| Compound | Symmetry | Functional | Remark | Theoretical band gap [eV] | lab value |
|---|---|---|---|---|---|
| LiW2O4IBr4 | P-1 | r2SCAN+rVV10 | - | 0.33 | - |
| MoSiTi2 | Ama2 | r2SCAN | - | 0.00 | - |
| Ba3Tb4O9 | P21 | r2SCAN | 4f levels left out | 3.76 | - |
| O3OsSr | Pnma | r2SCAN | - | 0.00 | - |
| B8F12O8Si | P1 | GW (G₀W₀@r2SCAN) | - | 13.26 | - |
| Ge3LiNaP4S4Zn3 | P-4 | HSE06 | - | 2.41 | - |
| SnTe | Pnma | HSE06 | - | 0.73 | SnTe (Fm-3m): band gap 0.3 eV (0 K) |
| CdGeK2Te6Zn2 | C2/c | HSE06 | - | 1.28 | - |